DFT results

We ran DFT-r2SCAN on Sn3Ni7 (space group C2/m) and found that its NN Ni–Sn separation is 2.54 Å and its Ni–Ni nearest-neighbor distance is 2.58 Å. When Mo3WV (space group Cmcm) is calculated with DFT-r2SCAN, the NN V–Mo separation is 2.68 Å, the Mo–Mo nearest-neighbor distance is 2.70 Å and the NN W–Mo separation is 2.70 Å. When LaAsO3 (space group R3m) is calculated with DFT-r2SCAN, the NN As–O separation is 1.79 Å and the NN La–O separation is 2.34 Å. We ran DFT-r2SCAN on NpPa5N6 (space group C2/m) and found that its NN Pa–N separation is 2.45 Å and its NN Np–N separation is 2.50 Å. We ran DFT-r2SCAN on K3HSe2O8 (tripotassium hydrogen diselenate) (space group C2/c) and found that its NN H–O separation is 1.21 Å, its NN Se–O separation is 1.63 Å and its NN K–O separation is 2.71 Å. When Au3PtLa2 (space group Pmm2) is calculated with DFT-r2SCAN, the NN Pt–Au separation is 2.69 Å, the Au–Au nearest-neighbor distance is 2.72 Å, the NN La–Pt separation is 3.11 Å and the NN La–Au separation is 3.18 Å. We ran DFT-r2SCAN on Mo2W3V2 (space group C2/m) and found that its NN V–Mo separation is 2.65 Å, its NN V–W separation is 2.67 Å and its NN W–Mo separation is 2.70 Å. When GaZn3Ca4 (space group R-3m) is calculated with DFT-r2SCAN, the NN Ca–Zn separation is 3.15 Å and the NN Ca–Ga separation is 3.16 Å. When CaRh3ZnSi (space group P-6m2) is calculated with DFT-r2SCAN, the NN Rh–Si separation is 2.40 Å, the NN Rh–Zn separation is 2.46 Å and the NN Ca–Zn separation is 3.26 Å. When C16H12F3NO4 (space group P-1) is calculated with r2SCAN+rVV10, the NN H–O separation is 1.02 Å, the NN H–N separation is 1.05 Å, the NN C–H separation is 1.08 Å, the NN C–O separation is 1.22 Å, the NN C–F separation is 1.34 Å and the C–C nearest-neighbor distance is 1.35 Å. When Ni11Hf9 (space group I4/m) is calculated with DFT-r2SCAN, the NN Hf–Ni separation is 2.59 Å. We ran DFT-r2SCAN on In4CuRh5 (space group P4/mmm) and found that its NN Rh–Cu separation is 2.63 Å and its NN Rh–In separation is 2.71 Å.